Sr3MoO6 (space group P21/c)
functional: r²SCAN
remark: has imaginary modes
most imaginary phonon frequency: -19 cm-1
highest phonon frequency: 768 cm-1

La6Cu6O17 (space group C2/m, monoclinic)
functional: r²SCAN
remark: has imaginary modes
most imaginary phonon frequency: -200 cm-1

BiTiTaO6 (space group P-31c, trigonal)
functional: r²SCAN
remark: has imaginary modes
most imaginary phonon frequency: -16 cm-1
highest phonon frequency: 758 cm-1

Sr2InTaO6 (space group I4/m)
functional: r²SCAN
remark: has imaginary modes
most imaginary phonon frequency: -72 cm-1
highest phonon frequency: 831 cm-1

RbFeMo2O8 (space group P-3m1, trigonal)
functional: r2SCAN+U
remark: has imaginary modes
most imaginary phonon frequency: -29 cm-1
highest phonon frequency: 990 cm-1

Ca2FeO3Cl (space group P4/nmm, tetragonal)
functional: r2SCAN+U
remark: has imaginary modes
most imaginary phonon frequency: -107 cm-1
highest phonon frequency: 752 cm-1
highest longitudinal phonon frequency at gamma: 747 cm-1

WP2O7 (space group Pa-3, cubic)
functional: r2SCAN+U
remark: has imaginary modes
most imaginary phonon frequency: -181 cm-1
highest phonon frequency: 1311 cm-1

ZrSnF6 (space group Fm-3m, cubic)
functional: r²SCAN
remark: has imaginary modes
most imaginary phonon frequency: -84 cm-1
highest phonon frequency: 605 cm-1

thortveitite-type Mn2P2O7
functional: r2SCAN+U
remark: has imaginary modes
most imaginary phonon frequency: -32 cm-1
highest phonon frequency: 1216 cm-1
highest longitudinal phonon frequency at gamma: 1207 cm-1

CaVO3 (space group P-1)
functional: r2SCAN+U
remark: has imaginary modes
most imaginary phonon frequency: -20 cm-1
highest phonon frequency: 806 cm-1
highest longitudinal phonon frequency at gamma: 804 cm-1

Rb2CuCl4·2H2O (space group P42/mnm, tetragonal)
functional: r²SCAN
remark: has imaginary modes
most imaginary phonon frequency: -44 cm-1
highest phonon frequency: 3438 cm-1
highest longitudinal phonon frequency at gamma: 3438 cm-1

TlGaCl4 (space group Pnma)
functional: r2SCAN+rVV10
remark: has imaginary modes
most imaginary phonon frequency: -22 cm-1
highest phonon frequency: 401 cm-1
highest longitudinal phonon frequency at gamma: 401 cm-1

MgSnSi4O10 (space group P4/ncc, tetragonal)
functional: r²SCAN
remark: has imaginary modes
most imaginary phonon frequency: -46 cm-1
highest phonon frequency: 1239 cm-1
highest longitudinal phonon frequency at gamma: 1239 cm-1

CoMnS2 (space group P-4m2)
functional: r2SCAN+rVV10
remark: has imaginary modes
most imaginary phonon frequency: -29 cm-1

Ti3TeS8 (space group R-3m, rhombohedral)
functional: r2SCAN+rVV10
remark: has imaginary modes
most imaginary phonon frequency: -62 cm-1
highest phonon frequency: 376 cm-1
highest longitudinal phonon frequency at gamma: 374 cm-1

antiperovskite La3AlC
functional: r²SCAN
remark: has imaginary modes
most imaginary phonon frequency: -249 cm-1
highest phonon frequency: 394 cm-1

T-GdTaO4
functional: r²SCAN
remark: has imaginary modes
most imaginary phonon frequency: -16 cm-1
highest phonon frequency: 836 cm-1

Zn2InO2(PO4) (space group C2/c)
functional: r²SCAN
remark: has imaginary modes
most imaginary phonon frequency: -115 cm-1
highest phonon frequency: 1141 cm-1
highest longitudinal phonon frequency at gamma: 1141 cm-1

BaMnSe3 (space group C2/c)
functional: r2SCAN+rVV10
remark: has imaginary modes
most imaginary phonon frequency: -15 cm-1

Ag3InF7 (space group Cm, monoclinic)
functional: r²SCAN
remark: has imaginary modes
most imaginary phonon frequency: -13 cm-1

LiMg2RuH7 (space group P63/mmc, hexagonal)
functional: r²SCAN
remark: has imaginary modes
most imaginary phonon frequency: -102 cm-1
highest phonon frequency: 1973 cm-1

BaSn(AsO4)2 (space group C2/m, monoclinic)
functional: r²SCAN
remark: has imaginary modes
most imaginary phonon frequency: -27 cm-1
highest phonon frequency: 950 cm-1
highest longitudinal phonon frequency at gamma: 950 cm-1

RbYIn2Cl6 (space group R3, rhombohedral)
functional: r2SCAN+rVV10
remark: has imaginary modes
most imaginary phonon frequency: -11 cm-1
highest phonon frequency: 286 cm-1
highest longitudinal phonon frequency at gamma: 286 cm-1

Ag3ScF6 (space group P6322, hexagonal)
functional: r²SCAN
remark: has imaginary modes
most imaginary phonon frequency: -20 cm-1
highest phonon frequency: 575 cm-1